Crystal  Symmetry  Case  Functional  Remark  E_surf [J/m^2]
AgCu3  No. 129  (101) surface plane, thickness t = 8.0 Å  EAM (force field)  -  1.28
ScNbCo2Sb2  No. 31  (100) surface plane, thickness t = 10.5 Å  LDA  doubtful: it includes the strain energy of another functional's geometry  2.17
BaSi2  No. 12  (010) surface plane, thickness t = 4.2 Å  MS1  doubtful: it includes the strain energy of another functional's geometry  0.58
PtAu  No. 194  (10-10) surface plane, thickness t = 7.3 Å  r²SCAN  -  1.16
Au2In6Sn  P-3m1  (10-10) surface, 8.0 Å film  SevenNet-0 (machine-learned potential)  -  0.37
Fe5CoPt4  No. 47  (110) surface plane, thickness t = 8.6 Å  vdW-DF2  doubtful: it includes the strain energy of another functional's geometry  1.26
BaVS3  No. 20  (110) surface plane, thickness t = 17.2 Å  MACE-MPA-0 (machine-learned potential)  -  0.27
Pt2Sn5  No. 166  (10-11) surface plane, thickness t = 3.9 Å  PET-MAD-S 1.6 (machine-learned potential)  -  0.61
Sc3Zr  No. 194  (0001) surface plane, thickness t = 7.6 Å  r²SCAN  -  1.44
MnFe3Ni2  C2/m  (001) surface, 5.2 Å film  BLYP+SOC  doubtful: it includes the strain energy of another functional's geometry  1.70
CoCu  No. 166  (10-11) surface plane, thickness t = 4.3 Å  PET-OMat-S (machine-learned potential)  -  1.91
CaCuAl  No. 62  (100) surface plane, thickness t = 10.5 Å  r2SCAN+D3(BJ)-ATM  -  1.31
ScZr4Cu  No. 123  (101) surface plane, thickness t = 12.3 Å  r²SCAN  -  1.77
WPt3Cu2  No. 123  (110) surface plane, thickness t = 3.9 Å  r²SCAN  -  2.25
Mg3La3AuIn2  No. 189  (10-10) surface plane, thickness t = 13.3 Å  PET-OMat-S (machine-learned potential)  -  0.85
BaFe2Se4  No. 87  (101) surface plane, thickness t = 8.6 Å  r²SCAN  not the ground state; doubtful  0.68
Y4Ag2ZnAl  R-3m  (10-10) surface, 4.4 Å film  BEEF-vdW  doubtful: it includes the strain energy of another functional's geometry  1.17
CaRuSn  No. 129  (100) surface plane, thickness t = 11.3 Å  HISS  doubtful: it includes the strain energy of another functional's geometry  1.31
GdScGe  No. 139  (100) surface plane, thickness t = 4.2 Å  HSE06  doubtful: it includes the strain energy of another functional's geometry  1.19
CaIn2Ga2  No. 139  (100) surface plane, thickness t = 4.6 Å  PET-OMat-S (machine-learned potential)  -  0.48
PbCdOCl2  P21/c  (010) surface, 6.0 Å film  PBEsol  -  0.17
CuIn6Sb2  P-62m  (10-10) surface, 20.4 Å film  BEEF-vdW  doubtful: it includes the strain energy of another functional's geometry  0.33
Pb2SnS3  No. 59  (010) surface plane, thickness t = 12.4 Å  PBEsol  -  0.28
CsNaPo  No. 129  (100) surface plane, thickness t = 8.0 Å  PET-MAD-S 1.6 (machine-learned potential)  -  0.33
ScVB4  No. 191  (11-20) surface plane, thickness t = 7.6 Å  HSE06  doubtful: it includes the strain energy of another functional's geometry  3.47
SrMg2As2  No. 164  (11-20) surface plane, thickness t = 13.2 Å  r²SCAN  -  0.87
FeCo5Ga6  No. 71  (001) surface plane, thickness t = 18.1 Å  HSE06  doubtful: it includes the strain energy of another functional's geometry  1.99
NaAlI4  I-4  (100) surface, 14.3 Å film  PET-OMAD-S (machine-learned potential)  -  0.01
YCuOSe  P4/nmm  (100) surface, 7.7 Å film  r²SCAN  -  0.94
BaCrO4  I41/amd  (110) surface, 8.3 Å film  AM05  -  0.36
Ca2MgO3  No. 71  (001) surface plane, thickness t = 19.5 Å  PBEsol  -  1.50
Fe4Rh5Cu  No. 123  (101) surface plane, thickness t = 5.8 Å  HISS  doubtful: it includes the strain energy of another functional's geometry  2.36